When a 5-atom In cluster on hydroxylated monoclinic HfO2(-111), with 2.3 terminal OH and 2.3 bridging OH per nm² (unreacted adsorbed state) is calculated with r2SCAN+rVV10 (remark: this method missed its lab check; the flat form isn't level), the total energy difference, heaped or upright configuration minus flat-lying configuration is -0.29 eV.

When the recoil ejection of SiF3 from the surface of α-cristobalite SiO2(101) with 4.9 F per nm², then modified (O replaced by 2 F: 3.7 per nm²) (kick along the outward normal to the group SiF3 as a whole, which has 1 Si-O bond to the surface and whose Si lies 1.02 Å below the highest atom, 1.63 nm² cell at 0 K, one trajectory after a recoil of 10.96 eV, the departing fragment being the kicked atoms with any ligands that hung on them, less any that have broken away) is calculated with r2SCAN molecular dynamics, the μ of the departing fragment within its integration spheres at 192.45 fs is 0.02 μ_B and the μ of the departing fragment within its integration spheres at 240.45 fs is 0.02 μ_B.